Calculated properties

At the r2SCAN+rVV10 level, C8H20ClCrNO3 (space group C2) shows a formation energy of -0.41 eV/atom.

At the DFT (r2SCAN) level, the iron gallium silicide Fe3Ga2Si3 (space group P-1, No. 2) shows a formation energy of -0.15 eV/atom.

According to DFT (r2SCAN), the strontium cadmium titanium oxide SrCdTi2O6 (space group C2/c, No. 15) has a formation energy of -2.91 eV/atom.

According to DFT (r2SCAN), the lanthanum nickel zinc germanide La2Ni4ZnGe3 (space group P-4m2, No. 115) has a formation energy of -0.64 eV/atom.

At the DFT (r2SCAN) level, W2Ni21B6 (space group Fm-3m) shows a formation energy of -0.22 eV/atom.

According to DFT (r2SCAN), the Y-Sc-Cu compound YSc2Cu9 (space group R-3m, No. 166) has a formation energy of -0.22 eV/atom.

According to r2SCAN+U, the potassium manganese tungsten oxide KMnW2O8 (space group C2/m, No. 12) has a formation energy of -2.17 eV/atom.

According to r2SCAN+rVV10, the thallium thorium selenide TlTh2Se6 (space group Immm, No. 71) has a formation energy of -1.48 eV/atom.

At the DFT (r2SCAN) level, the Nb-Fe-Ga compound NbFe4Ga (space group F-43m, No. 216) shows a formation energy of -0.06 eV/atom.

According to r2SCAN+rVV10, the lanthanum aluminum sulfide La5AlS4 (space group I4/m, No. 87) has a formation energy of -2.00 eV/atom.

According to r2SCAN+U+rVV10, the rubidium copper tin chloride RbCu2SnCl8 (space group P-1, No. 2) has a formation energy of -1.16 eV/atom.

According to DFT (r2SCAN), the cobalt iron rhodium sulfide CoFeRh4S8 (space group F-43m, No. 216) has a formation energy of -0.61 eV/atom.